DFT results

MACE-MPA-0 (machine-learned potential) predicts that HfZrO4 (Pc) (+1% biaxial strain in the (100) plane) has a mean atomic volume of 12.2 Å^3/atom.